DFT results

The (110) surface of TaMoNiAl (space group F-43m) (10.8 Å film) was studied in HSE06, where its D(E) averaged from about 0.2 eV below to about 0.2 eV above EF equals 0.399 states/eV per atom.

The point defect Cuᵢ (q = 0) in Al₂CuPt₂Ru (space group P-4m2, no. 115) (24-site supercell, all Δμ = 0 relative to the elemental phases) was studied in HSE06 (remark: doubtful: it includes the strain energy of another functional's geometry), where its defect formation enthalpy ΔHf equals -1.5 eV.

A 2D sheet of LiH₂N (space group C2/c, no. 15) (2L) was studied in HSE06+D3, where its me* equals 0.67 m_0.

Within r²SCAN, the (100) surface plane of yttrium nickel borocarbide (YNi₂B₂C) (space group I4/mmm, no. 139) (d_slab = 3.5 Å) is found to have a surface formation energy of 2.3 J/m2.

Within GGA-PBEsol, the (11-20) surface plane of Zn₂Cd₂S₃Se (space group R3m, no. 160) (d_slab = 10.0 Å) is found to have a surface formation energy of 0.4 J/m2.

Within optB88-vdW, the point defect Cd_Si in Cr3Si-type Nb₃Si (1 out of 8) is found to have a D(E) averaged from about 0.4 eV below to about 0.4 eV above EF of 1.092 states/eV per atom.

Within MGGAC, a 2D sheet of ScGeBiTe₄ (space group R3m, no. 160) (1-layer slab) (remark: doubtful) is found to have a conduction band minimum below the vacuum level of 5.2 eV.

Within GGA-PBEsol, K substituting for Y in M-YTaO4 (space group C2/c) (1 in 8) (remark: doubtful: the moment doesn't fit the electron count, so bands are partly filled on this k-mesh) is found to have a net magnetic moment of the simulation cell (spin only) of 1.833 μ_B and a largest local magnetic moment (spin contribution) of 0.128 μ_B.

Within r²SCAN, the point defect Va_V (q = 0) in VNbTi (space group P4/nmm, no. 129) (24-site supercell, all Δμ = 0 relative to the elemental phases) is found to have a defect formation enthalpy ΔHf of 2.4 eV.

Within PET-OMat-S (machine-learned potential), the point defect Cr_Ga (q = 0) in GaCr₃V₄ (space group P4/mmm, no. 123) (32-site supercell, all Δμ = 0 relative to the elemental phases) is found to have a defect formation enthalpy ΔHf of 0.1 eV.

The point defect Bᵢ (q = 0) in Nb₃ScBa₄O₁₂ (space group Im-3m, no. 229) (40-site supercell, all Δμ = 0 relative to the elemental phases) was studied in HSE06 (remark: doubtful: it includes the strain energy of another functional's geometry), where its defect formation enthalpy ΔHf equals 3.8 eV.

Within PET-OMAD-S+D3(BJ) (machine-learned potential), AgYS₂ (space group C2, no. 5) is found to have a ΔHf of -1.5 eV per atom.

PtTa₄ (space group I4/m, no. 87) was studied in EAM (force field), where its volume per atom equals 18 Å³/atom.

VK₂Br₆ (space group C2/m, no. 12) was studied in PBEsol+DMFT, where its largest persistent d-electron local moment in the paramagnet equals 1.120 μ_B and its largest instantaneous d-electron local moment equals 1.744 μ_B.

Within GGA-PBEsol, Se substituting for O (site 2 of 2) in AuPO4 (space group C2/c) (12.5% Se) is found to have an a-axis length of 7.333 Å, a b of 7.165 Å, a mean separation between the doped site and its nearest neighbour (NN) of 2.190 Å and a lattice volume change on a per-atom basis of 13.36 %.

A (110)-oriented slab of ordered Hf₀.₅Zr₀.₅Ag (about 7 Å thick, with lutetium in place of the outermost zirconium) was studied in HSE06, where its E_vac − EF equals 4.1 eV.

Within PET-MAD-S 1.6 (machine-learned potential), Al substituting for Si in LaScRhSi2 (space group I-4m2) (1 in 10) is found to have a substitution energy E_sub of 0.8 eV.

Within r²SCAN, the (101) surface plane of Ga₄Co₅Mn (space group P4/mmm, no. 123) (d_slab = 11.1 Å) (remark: doubtful) is found to have an avg. NN distance rNN of 2.439 Å, a separation of the film's two opposite outermost atomic planes of 10.76 Å and a shortest nearest-neighbor distance of 2.378 Å.

Within HISS, Mo₄W₄Nb₅Ta (space group Amm2, no. 38) is found to have a calculated VBM–CBM gap of 0.0 eV.

Within MACE-MPA-0 (machine-learned potential), AlPtLa₂ (space group R3m, no. 160) is found to have a second-order elastic constant C44 of 23.60 GPa, a Poisson's ratio from the Hill-averaged bulk and shear moduli of 0.307, an aggregate compressional wave velocity VP of 3.132 km s⁻¹, a speed of sound (shear waves, polycrystal) of 1.652 km s⁻¹ and a Debye temperature from elastic wave velocities of 187.2 K.

The (110) surface plane of GaZnMn₂ (space group Fm-3m, no. 225) (d_slab = 8.3 Å) was studied in r2SCAN+rVV10, where its total magnetic moment per atom equals 1.9 μ_B/atom.

Mn₂NbHf (space group P4/mmm, no. 123) was studied in r²SCAN, where its D(E) averaged from about 0.4 eV below to about 0.4 eV above EF equals 0.724 states/eV per atom, its spin polarization near EF equals -51.03 % and its largest local magnetic moment (spin contribution) equals 0.595 μ_B.

PbSnBe₂PAs₃ (space group P1, no. 1) was studied in HSE06, where its ΔE_mix vs. C2 Be₂Sn₂PAs₃ and C2 Be₂Pb₂PAs₃ equals 1.300 meV/atom.

A neutral Pd-on-Ni antisite in IrPdNi2Si2 (space group P4mm) (24-atom cell) was studied in GGA-PBEsol, where its D(E) averaged from about 0.4 eV below to about 0.4 eV above EF equals 0.383 states/eV per atom.